Computed values

According to TASK, BaLaS₂Br (#129) has a DOS near EF (about ±0.2 eV) of 0.160 states/eV per atom.

At the r2SCAN level, ZrNb₅Ir₂ (#115) shows a cell volume per atom of 17.4 Å3/atom.

At the r2SCAN level, a sheet of Sn2S3Se shows an electron band mass of 0.36 m0.

According to EAM (force field), ZrAu8 (I4/mmm) has a cell volume per atom of 18.0 Å3/atom.

According to r2SCAN, MnCuCo4Sn2 (P4/mmm) (+1.5% biaxial strain in the (001) plane) (remark: doubtful: it relaxed to a cell whose proportions differ from the given one's by over 8%) has a theoretical band gap of 0.00 eV.

According to PBEsol, CsIBr2 (P63/mmc) has a theoretical minimum direct band gap of 2.075 eV.

At the PBEsol level, Al₄BNP₄ (#160) shows a hole effective mass mh* harmonically averaged over directions of 0.391 m0.

At the r²SCAN-L level, Pb3Si13 (R3m) shows a DOS near EF (about ±0.4 eV) of 0.133 states/eV per atom.